## an adlayer of atomic N on Si-terminated CoSi2(111), 1.12 nm² cell
r2SCAN+rVV10//rev-vdW-DF2 results
remark: not checked against measurements; the surface itself rearranges; lies above a mixture of thinner and denser layers in rev-vdW-DF2; may be too high, as it was run without spin; may be far too high, as forms that rebuild the surface were set aside
mean formation energy per adsorbate (8.1 per nm², against N2(g)): -0.08 eV

## layer of O adatoms on the Si-terminated (112) surface of tetragonal WSi2, slab area 1.24 × 10⁻¹⁴ cm² per cell
optB88-vdW//rev-vdW-DF2 results
remark: not checked against measurements
mean formation energy per adsorbate (0.8 per nm², against O2(g)): -3.46 eV

## an adlayer of atomic O on N-terminated ε-TaN(10-11), 1.12 nm² cell
optB88-vdW//rev-vdW-DF2 results
remark: not checked against measurements
mean formation energy per adsorbate (0.9 per nm², against O2(g)): -4.79 eV
mean formation energy per adsorbate (3.6 per nm², against O2(g)): -4.73 eV
mean formation energy per adsorbate (5.4 per nm², against O2(g)): -4.36 eV

## pentane-2,4-dionate on the Ru(10-11) surface, 1.59 nm² cell, acac: acetylacetonate
r2SCAN+rVV10//rev-vdW-DF2 results
remark: not checked against measurements
mean formation energy per adsorbate (0.6 per nm², against CH4(g), H2O(g) and H2(g)): 3.19 eV
mean formation energy per adsorbate (1.3 per nm², against CH4(g), H2O(g) and H2(g)): 3.22 eV
mean formation energy per adsorbate (1.9 per nm², against CH4(g), H2O(g) and H2(g)): 3.24 eV
mean formation energy per adsorbate (2.5 per nm², against CH4(g), H2O(g) and H2(g)): 3.60 eV
mean formation energy per adsorbate (3.2 per nm², against CH4(g), H2O(g) and H2(g)): 3.96 eV
mean formation energy per adsorbate (3.8 per nm², against CH4(g), H2O(g) and H2(g)): 4.39 eV

## an adlayer of atomic O on Al/Sc-terminated Al3Sc(111), 1.16 nm² cell
optB88-vdW//rev-vdW-DF2 results
remark: not checked against measurements; may be far too high, as forms that rebuild the surface were set aside
mean formation energy per adsorbate (14.6 per nm², against O2(g)): -4.91 eV

## Mo/Si-terminated tetragonal MoSi2(110) surface with an adsorbed OH layer, slab area 1.25 × 10⁻¹⁴ cm² per cell
optB88-vdW//rev-vdW-DF2 results
remark: not checked against measurements; at best metastable in rev-vdW-DF2
mean formation energy per adsorbate (8.0 per nm², against H2O(g) and H2(g)): -0.79 eV
mean formation energy per adsorbate (11.2 per nm², against H2O(g) and H2(g)): -0.77 eV
mean formation energy per adsorbate (12.8 per nm², against H2O(g) and H2(g)): -0.73 eV
mean formation energy per adsorbate (13.6 per nm², against H2O(g) and H2(g)): -0.66 eV
mean formation energy per adsorbate (16.8 per nm², against H2O(g) and H2(g)): -0.39 eV

## HCOO adsorbed on Ir(111), slab area 1.03 × 10⁻¹⁴ cm² per cell
optB88-vdW//rev-vdW-DF2 results
mean formation energy per adsorbate (8.7 per nm², against H2O(g), CH4(g) and H2(g)): 1.22 eV
mean formation energy per adsorbate (9.7 per nm², against H2O(g), CH4(g) and H2(g)): 1.50 eV

## OH adsorbed on Mo(321), slab area 1.11 × 10⁻¹⁴ cm² per cell
RPBE//rev-vdW-DF2 results
remark: at best metastable in rev-vdW-DF2
mean formation energy per adsorbate (16.2 per nm², against H2O(g) and H2(g)): -0.68 eV